First-principles data

1. a free-standing (-201) film of 6 cation layers cut from β (C2/m) Ga2O3, indexed on a 12.2 × 3.0 × 5.8 Å cell, 2×1 cell, with 1 × (O replaced by 2 F) on each face per 45 Å² cell: one-shot HSE06 on r²SCAN+rVV10 orbitals and geometries (remark: not checked against measurements) surface energy (mean of both faces, relative to the crystal and free HF and H2O at 0 K) 0.3 J/m2, energy relative to the bulk β (C2/m) phase and free HF and H2O at 0 K 71.8 meV per cation, energy change from the bare film (per O replaced by 2 F, taking up HF and giving off H2O, negative if favorable) -1.786 eV, change in ionisation energy from the bare film (from the bulk band edge, mean of both faces) 1.24 eV
2. the aqueous equilibrium [Ni(NO3)2(H2O)4] + NO3⁻ ⇌ [Ni(NO3)3(H2O)3]⁻ + H2O, ligand, in any protonation state: nitrate: ωB97M-V/SMD//B3LYP-D4 with 12 explicit outer waters (remark: this method missed its lab check; the method's mean absolute error on like measurements is 1.8 log units) log10 of the binding constant at 25 °C -1.7, standard Gibbs energy of reaction at 25 °C 10.0 kJ/mol
3. unsupported (011) nanosheet comprising 8 cationic layers of orthorhombic Pca21-ZrO<sub>2</sub>, polarization along c, 1 F⁻ adsorbed on the positive surface and 1 O replaced by F on the negative surface per 38 Å² cell: r²SCAN+rVV10 (remark: not checked against measurements) mean cation Bader charge in cation layer 1 (counted from the polarization's positive face) 2.65 e, mean cation Bader charge in cation layer 2 (counted from the polarization's positive face) 2.66 e, mean cation Bader charge in cation layer 3 (counted from the polarization's positive face) 2.68 e, mean cation Bader charge in cation layer 4 (counted from the polarization's positive face) 2.67 e, mean cation Bader charge in cation layer 5 (counted from the polarization's positive face) 2.68 e, mean cation Bader charge in cation layer 6 (counted from the polarization's positive face) 2.68 e
4. vacant O site in amorphous In–Ga–Zn oxide (In:Ga:Zn = 1:2:1), S5 (171-atom structural model): HSE06 (relaxed in HSE06) + transition-state theory with r²SCAN prefactors (remark: a learned potential made the glass; not checked against measurements; corrected for the glass's own relaxation) log10 of the defect's diffusivity in cm²/s (at 100 °C, Fermi level at the conduction band minimum, with trapping at charge 0) -30.2, log10 of the defect's diffusivity in cm²/s (at 200 °C, Fermi level at the conduction band minimum, with trapping at charge 0) -23.9, log10 of the defect's diffusivity in cm²/s (at 300 °C, Fermi level at the conduction band minimum, with trapping at charge 0) -19.8, log10 of the defect's diffusivity in cm²/s (at 400 °C, Fermi level at the conduction band minimum, with trapping at charge 0) -16.9
5. Mo2RuB2 (space group Pnnm), r2SCAN structure, axes c < a < b: HSE06 + Boltzmann transport with a constant relaxation time (remark: the same calculation in r2SCAN missed its lab check on Hall coefficients for a constant mean free path; the mean Hall coefficient's sign depends on the scattering that is assumed; so anisotropic that a polycrystal's value can lie far from the mean) ordinary weak-field Hall coefficient at 295 K (negative if electron-like) (field along a) -2.33 ×10⁻¹⁰ m³/C, ordinary weak-field Hall coefficient at 295 K (negative if electron-like) (field along b) -0.958 ×10⁻¹⁰ m³/C, ordinary weak-field Hall coefficient at 295 K (negative if electron-like) (field along c) -0.201 ×10⁻¹⁰ m³/C, ordinary weak-field Hall coefficient at 295 K (negative if electron-like) (averaged over directions) -1.16 ×10⁻¹⁰ m³/C
6. tetragonal (P42/nmc) HfO2 with Ba on 6.25% of the cation sites and compensating vacancies on 3.12% of the O sites, clamped to the polar phase's (001) plane at 0% biaxial strain, in its own lowest orientation, one quasi-random Hf30Ba2O62 cell: r²SCAN+rVV10 (remark: the tetragonal cell is distorted, and is tetragonal only on average) density 10.169 g/cm³, effective polar phonon frequency 266 cm-1
7. Al<sub>2</sub>Sc (space group Fd-3m), Sc_Al–V_Al defect complex: PBEsol (remark: not checked against measurements) binding energy (positive if they attract) (Al vacancy and Sc on Al's site) 0.46 eV
8. scission of surface-bound CCCCC into surface-bound CCCC and a carbon adatom on the Al termination of Al<sub>3</sub>Ti(110): harmonic transition-state theory on rev-vdW-DF2 (remark: this method missed its lab check on barriers) log10 of the forward rate constant in s⁻¹ (200 °C) 2.0, log10 of the forward rate constant in s⁻¹ (300 °C) 3.9, log10 of the forward rate constant in s⁻¹ (400 °C) 5.3, log10 of the backward rate constant in s⁻¹ (300 °C, per site at unit coverages) 9.9
9. bare Co(0001) slab, C atom (in C5MoO5; bonded to O and Mo, and to Co of the surface) of reacted Mo(CO)6 (split into C5MoO5 (on Co) and CO (on Co)), θ = 1.19 nm⁻²: r²SCAN on r²SCAN+rVV10 geometries (remark: other products may be lower) Bader charge of C (ground state) 0.54 e, Bader charge of C (with the core hole, counting its charge) -0.13 e, adsorbate's gain of Bader electrons with the core hole (which overstates the charge transfer) 0.96
10. alpha-Al2O3 (space group R-3c), Ge on Al's site next to a vacancy of O, charge 0, spin 1/2, about C1 symmetry, nucleus: O with 4 Al at 1.85 to 1.97 Å, 3.91 Å from the atom with the most spin: DD-PBE0 on HSE06 geometries isotropic ¹⁷O hyperfine coupling a -51.7 MHz, axial ¹⁷O hyperfine coupling b (A∥ = a + 2b) -5.30 MHz, quadrupole coupling eQVzz/h of ¹⁷O 2.62 MHz, net spin on the atom (in its Voronoi cell) 0.039 electrons
11. gas-phase dissociation GaMe2Cl⁻ → GaMe2⁻ + Cl: ωB97M-V//ωB97X-D3(BJ) (remark: not checked against measurements) dissociation energy at 0 K 4.14 eV
12. amorphous Si3N4 with 4.3 NH2 and 4.3 NH per nm², (cyclopentadienyl)tris(dimethylamido)hafnium adsorbed on a full inhibitor layer of methanesulfonic acid (bound by MeSO3H + NH2* → CH3SO3* + NH3; 3.4 per nm²), less one molecule per cell,, 1.16 nm² cell: r²SCAN+rVV10 (remark: one patch of a glass that a learned potential made; the slab has a lower form) shortest distance from the molecule's C to the surface's H 2.38 Å, height of the precursor's Hf above the undisturbed layer's top heavy atom 1.5 Å, net Bader charge of the adsorbed molecule 0.04 e
13. interstitial B at the (113) twin boundary in C54 TiSi2, 2.79 solute atoms per nm², with a the shortest axis and c the longest: PBEsol + Landauer transport (remark: the same calculation in r2SCAN missed its lab check on pure metals' clean boundaries; may not be converged) specific resistance added to the clean boundary's 0.020 fΩ m², specific resistance 1.68 fΩ m², mean electron reflection probability 50.2 %, Landauer conductance per area 0.2987 ×10¹⁵ S/m²
14. gas-phase dissociative ionization e⁻ + ZnHPh → ZnPh⁺ + H + 2 e⁻: PBE0-D3(BJ)//ωB97X-D3(BJ) (remark: not checked against measurements) thermochemical threshold energy at 0 K 10.32 eV
15. polar orthorhombic (Pca21) ZrO2 with Sc on 6.25% of the cation sites and compensating vacancies on 1.56% of the O sites, clamped to the polar phase's (001) plane at -1% biaxial strain, in its own lowest orientation, one quasi-random Zr30Sc2O63 cell: r²SCAN+rVV10 volume per cation site 33.44 Å³, mean in-plane stress (positive if tensile) -4.6 GPa
16. initially clean a-InGaZnO<sub>4</sub> after O → 2 Cl exchange at 1.7 O sites per nm², in-plane supercell area: 1.16 nm2: r²SCAN+rVV10 (remark: one patch of a glass that a learned potential made) mean Bader charge before the modification (surface Ga bonded to 1 Cl of the added atoms) 1.90 e, mean Bader charge after the modification (surface Ga bonded to 1 Cl of the added atoms) 1.86 e, mean length of the intact back bonds to O before the modification (surface Ga bonded to 1 Cl of the added atoms) 1.882 Å, mean length of the intact back bonds to O after the modification (surface Ga bonded to 1 Cl of the added atoms) 1.854 Å
17. isolated neutral Sr–Te atom pair, lowest-lying state found, measured from the free-atom dissociation limit: scalar-relativistic r²SCAN (remark: not checked against measurements) interaction energy (0.7 Å apart) 996.1 eV, interaction energy (0.8 Å apart) 602.8 eV, interaction energy (0.9 Å apart) 379.6 eV, interaction energy (1 Å apart) 250.0 eV, interaction energy (1.1 Å apart) 170.1 eV, interaction energy (1.2 Å apart) 117.9 eV
18. Sn at the Cu(111)/C-terminated 3C-SiC(-1-1-1) coincidence interface, one impurity atom per 0.72 nm², near-coincidence match of 13:9 surface cells, in-plane rotation 13.9°, misfit accommodated by straining SiC -1.4% and -1.4%: PBEsol (remark: not checked against measurements; an idealized interface, with no sites tried inside the SiC) segregation energy from a substitutional site in bulk Cu (negative if bound) (most stable site) -0.24 eV
19. AlF<sub>3</sub>* dissociation to AlF<sub>2</sub>* + F* at the (321) surface of molybdenum: optB88-vdW//rev-vdW-DF2 (remark: the same calculation in rev-vdW-DF2 missed its lab check) activation barrier from the adsorbed reactant 0.36 eV, energy of the transition state relative to the gas-phase reactant -2.29 eV
20. HBr on a fluorinated bixbyite Y<sub>2</sub>O<sub>3</sub>(111) slab with 3.1 F in bridging sites per nm², adsorbed without dissociation, 0.52/nm²: HSE06-D3//r²SCAN+rVV10 (remark: not checked against measurements; at best metastable, as a reacted form is lower in r2SCAN+rVV10) adsorption energy (negative if bound) -0.51 eV
21. perovskite BaTiO<sub>3</sub> with 7 Ti replaced by Zr in a supercell of 8 formula units, single SQS, zero stress, space group R-3, pseudocubic axes a ≤ b ≤ c: LDA (remark: the same calculation in PBEsol on the r2SCAN+rVV10 structure missed its lab check) optical permittivity along a 5.10, optical permittivity along b 5.10, optical permittivity along c 5.10
22. wurtzite AlN with Mg on 8.33% of the cation sites and O on 8.33% of the anion sites, 0 GPa, Al<sub>44</sub>Mg<sub>4</sub>N<sub>44</sub>O<sub>4</sub> quasirandom supercell, single configuration: HSE06 (remark: not checked against measurements) lattice constant a 3.121 Å, lattice constant c 4.977 Å
23. GaAs(110), with one OH on each top Ga and one H on each top As, band of the O-H stretch of OH bonded to Ga (6 modes per cell), 1.4 nm² cell: PBEsol harmonic wavenumber (intensity-weighted mean) 3676 cm-1
24. gaseous MoCpCl(CO)3, name: tricarbonylchloro(cyclopentadienyl)molybdenum: binary-encounter-Bethe (BEB) theory on Hartree-Fock orbitals with an ωB97M-V threshold (remark: not checked against measurements; Hartree-Fock's electronic state may differ from DFT's) total electron-impact ionization cross section at 50 eV 23.4 Å², total electron-impact ionization cross section at 70 eV 25.3 Å², total electron-impact ionization cross section at 100 eV 25.2 Å², total electron-impact ionization cross section at 200 eV 20.6 Å², total electron-impact ionization cross section at 500 eV 12.4 Å², total electron-impact ionization cross section at 1000 eV 7.58 Å²